Simulation summary

Compound; Symmetry; Case; Method; Remark; Result
Fe3PbTe2; P6_3/mmc; on the lattice of Fe3GeTe2; PBEsol+DMFT; -; "largest long-lived d-shell local moment in the paramagnetic state 1.967 μ_B; largest instantaneous d-electron local moment 2.404 μ_B; effective mass enhancement 3.611"
FeIrNiAl; Pmmm; -; PBEsol+DMFT; -; "largest long-lived d-shell local moment in the paramagnetic state 2.432 μ_B; largest instantaneous d-electron local moment 2.671 μ_B"
HfMnC; P-62m; -2.4% biaxial strain in the (0001) plane; PBEsol+DMFT; -; "largest long-lived d-shell local moment in the paramagnetic state 0.386 μ_B; largest instantaneous d-electron local moment 1.853 μ_B; effective mass enhancement 1.387"
AuCd-type MoPt; -; -; PBEsol+DMFT; -; "largest long-lived d-shell local moment in the paramagnetic state 0.083 μ_B; largest instantaneous d-electron local moment 1.759 μ_B; effective mass enhancement 1.085"
FePt2Ni; P2/m; -; PBEsol+DMFT; -; "largest long-lived d-shell local moment in the paramagnetic state 2.740 μ_B; largest instantaneous d-electron local moment 2.903 μ_B"
Ni2CuSe6; C2/m; -; PBEsol+DMFT; -; "largest long-lived d-shell local moment in the paramagnetic state 0.068 μ_B; largest instantaneous d-electron local moment 1.076 μ_B; effective mass enhancement 1.077"
PtTiMoS6; P3m1; -; PBEsol+DMFT; -; "largest long-lived d-shell local moment in the paramagnetic state 0.184 μ_B; largest instantaneous d-electron local moment 1.834 μ_B; effective mass enhancement 1.186"
Y4CuO7; C2/m; -; PBEsol+DMFT; doubtful: the run may have ended in a false, metastable or unconverged electronic or spin state; "largest long-lived d-shell local moment in the paramagnetic state 0.213 μ_B; largest instantaneous d-electron local moment 0.797 μ_B; effective mass enhancement 2.025"